Computed values

Formula; Space group; Functional; Result
tetragonal Au4Ni; I4/mmm; vdW-DF3-opt1; density of electronic states g(E) within roughly 0.2 eV on either side of the Fermi level 0.485 states/eV per atom
tetragonal PuNTe; P4/nmm; MS0; "density of electronic states g(E) within roughly 0.2 eV on either side of the Fermi level 1.470 states/eV per atom; spin polarization near the Fermi level 76.89 %; maximum atom-resolved spin moment 3.974 μB"
trigonal Li2NbF6; P312; MS-B86bl; density of electronic states g(E) within roughly 0.2 eV on either side of the Fermi level 1.136 states/eV per atom
ZrNbTa2Ge2; P4mm; DFT (LDA); density of electronic states g(E) within roughly 0.2 eV on either side of the Fermi level 0.451 states/eV per atom
V5WRu4; P4/mmm; MS1; density of electronic states g(E) within roughly 0.2 eV on either side of the Fermi level 1.183 states/eV per atom
tetragonal Nb4C5; I4/m; r2SCAN-L; density of electronic states g(E) within roughly 0.2 eV on either side of the Fermi level 0.404 states/eV per atom
tetragonal SnCd2S2Se; I4mm; vdW-DF3-opt2; density of electronic states g(E) within roughly 0.2 eV on either side of the Fermi level 0.164 states/eV per atom
hexagonal Zr6AlSi; P-6m2; vdW-DF3-opt2; density of electronic states g(E) within roughly 0.2 eV on either side of the Fermi level 0.675 states/eV per atom